Formula, Space group, Case, Method, Remark, Result
SrCaMg2Hg4Al4, C2/m, -, PET-MAD-S 1.6 (machine-learned potential), -, polycrystalline transverse sound velocity 1.921 km s⁻¹; Debye temperature from elastic wave velocities 227.1 K
Y2PtSi, P21/m, -, GGA-PBEsol, -, calculated bandgap energy 0.0 eV
IrRh2NiAl4, R-3m, "(10-10) surface, 6.0 Å film", HISS, doubtful: it includes the strain energy of another functional's geometry, surface energy σ 2.2 J/m^2
W2Fe3Si, "P63/mmc, hexagonal", "(10-10) surface, 4.1 Å film", r²SCAN, doubtful, surface energy σ 3.3 J/m^2
MgLa2Ni3Sb4, "P-4m2, tetragonal", -, r²SCAN, -, cell parameter a 4.523 Å; cell length c 10.56 Å
In2Al2AsSb3, "P1, triclinic", "Al_{As}×, 32-atom cell", HSE06, -, calculated max. energy gap near EF 0.854 eV; calculated occupied-unoccupied gap 0.000 eV
BiGaO3, "P21/c, monoclinic", "(001) surface, 7.5 Å film", HISS+SOC, -, EA 2.4 eV
Ca2SnO4, Pbam, "Au substituting for Sn, 1 in 4", MS-B86bl, doubtful: it includes the strain energy of another functional's geometry, substitutional energy 5.4 eV
Y2LuScO6, "P-6m2, hexagonal", -, HSEsol+SOC, -, calculated bandgap energy 4.8 eV
HfN, -, "film with its surfaces parallel to the (11-20) planes, about 8 Å thick", r²SCAN, -, E_vac − EF 3.7 eV
Cd2Hg2ZnS5, I-4m2, "(100) surface, 4.0 Å film", GGA-PBEsol, -, surface energy σ 0.3 J/m^2
BaGa2Al4, -, "(110) film, about 9 Å thick (on the ordered crystal's own axes), with Ge for the outermost Ga", MS-B86bl, doubtful, electronic density of states near the Fermi level (within about 0.2 eV) 0.242 states/eV per atom
CoCuSn2, "P-6m2, hexagonal", "(11-20) surface, 4.0 Å film", r²SCAN, -, electronic density of states near the Fermi level (within about 0.2 eV) 0.584 states/eV per atom
In2Al3P5, "C2, monoclinic", "(100) surface, 13.3 Å film", GGA-PBEsol, -, EA 3.6 eV
MgCuO2, "Cmme, orthorhombic", "V_{Cu}×, 32-atom cell", GGA-PBEsol, -, electronic density of states near the Fermi level (within about 0.4 eV) 0.313 states/eV per atom
Co5Pd3, "R3m, rhombohedral", "(11-20) surface, 3.9 Å film", r2SCAN+rVV10, -, electronic density of states near the Fermi level (within about 0.2 eV) 0.871 states/eV per atom; DOS spin polarization near EF -59.33 %; maximum local spin moment 2.235 Bohr magnetons